Compound & Case & Method & Remark & Result \\
\hline
OH-terminated amorphous Al2O3 (7.2 OH nm⁻²) & reaction Ru(tmm)(CO)3 → Ru(tmm)(CO)2* + CO (Ru(tmm)(CO)3 = tricarbonyl(trimethylenemethane)ruthenium), 1.11 nm² cell & optB88-vdW//r2SCAN+rVV10 & r2SCAN+rVV10 missed its lab check on barriers; a lower path may exist; one patch of a glass that a learned potential made; the slab has a lower form & barrier height measured from the adsorbed state 1.47 eV; ΔE_TS (vs. separated reactants) 0.57 eV \\
bare Cu(111) & reaction Ru(chd)(CO)3 → Ru(chd)(CO)2* + CO* (Ru(chd)(CO)3 = tricarbonyl(1,3-cyclohexadiene)ruthenium), 0.88 nm² cell & r2SCAN+rVV10 & this method missed its lab check on barriers; a lower, reacted state exists & barrier height measured from the adsorbed state 0.12 eV \\